Calculated properties

crystal & space group & case & functional & remark & effective mass of electrons [m_e] \\
\hline
ZrSiC2 & P63mc & - & PBEsol & - & 0.46 \\
3R-MoSSe & R3m, No. 160 & freestanding sheet, 2 layers & LDA & - & 0.53 \\
MgHfAs2 & I-42d & - & TASK & - & 0.79 \\
rhombohedral Hf$_2$N$_2$ClBr & R3m, No. 160 & - & PBE & - & 0.96 \\
orthorhombic Al$_3$P$_2$As & Imm2, No. 44 & - & LDA & doubtful & 0.31 \\
orthorhombic Al$_4$HfZrO$_{10}$ & Amm2, No. 38 & - & PBEsol & doubtful & 4.47 \\
Al2InGa3N6 & P31m & - & PBEsol & - & 0.20 \\
LuTaO4 & P2/c & - & PBE & doubtful & 1.58 \\
GeBiSbTe4 & R3m & - & vdW-DF-cx & doubtful: the gap is so narrow that the bands may be inverted & 0.14 \\
orthorhombic TlInPb$_2$I$_6$ & Amm2, No. 38 & - & PBE & - & 0.37 \\
BiSbSeTe2 & R3m & sheet, 1 layer & r²SCAN & - & 0.11 \\
rhombohedral BaAlBTiO$_6$ & R3, No. 146 & - & PBEsol & - & 1.97 \\
tetragonal Zn$_5$SeTe$_4$ & I$\bar{4}$, No. 82 & - & PBEsol+U & - & 0.10 \\
Zr2Se3S & Cm & sheet, 2 layers & PBE+D3(BJ) & - & 0.38 \\
monoclinic GaAlS$_3$ & C2/m, No. 12 & - & PBE & - & 0.17 \\
monoclinic MgCdZn$_4$O$_6$ & Cm, No. 8 & - & PBEsol+U & - & 0.18 \\
orthorhombic In$_2$Ga$_2$P$_3$As & Amm2, No. 38 & - & PBE & - & 0.04 \\
monoclinic TiSn$_2$S$_6$ & C2/m, No. 12 & - & GLLB-SC & - & 0.94 \\
hexagonal Li$_3$Sb & P6$_3$/mmc, No. 194 & - & PBEsol & - & 0.28 \\
tetragonal Ag$_3$CrO$_4$Br & P4/nmm, No. 129 & - & LDA & - & 1.71 \\
ZnCdV2O7 & C2 & - & PBEsol & - & 1.83 \\
hexagonal InTe & P6$_3$/mmc, No. 194 & freestanding sheet, 3 layers & r2SCAN+D3(BJ) & - & 0.31 \\
rhombohedral Ba$_3$Zr$_2$Nb$_2$O$_{12}$ & R$\bar{3}$m, No. 166 & - & PBEsol & - & 0.52 \\
orthorhombic MgZnGeO$_4$ & Imma, No. 74 & - & RPBE & - & 0.31 \\
monoclinic YCl$_3$ & C2/m, No. 12 & freestanding sheet, 2 layers & rVV10 & doubtful & 1.36 \\
MgSiO3 & R3c & - & LDA & - & 0.43 \\
orthorhombic In$_2$GaSb$_3$ & Imm2, No. 44 & - & LAK & doubtful: the gap is so narrow that the bands may be inverted & 0.02 \\
AlGa5As4Sb2 & P1 & - & WC & doubtful: the gap is so narrow that the bands may be inverted & 0.02 \\
monoclinic Na$_4$SiGeS$_5$O & Cm, No. 8 & - & PBE & - & 0.52 \\
monoclinic Ge$_3$STe$_2$ & Cm, No. 8 & - & GLLB-SC & doubtful & 0.18 \\
cubic ZnCdIn$_4$S$_8$ & F$\bar{4}$3m, No. 216 & - & revTPSS & - & 0.13 \\
triclinic Zr$_2$Br$_7$Cl & P1, No. 1 & - & TPSS & doubtful & 2.90 \\